| Compound | Symmetry | Method | Calculated band gap [eV] |
|---|---|---|---|
| HfMoPtS6 | P3m1 | HSEsol | 0.00 |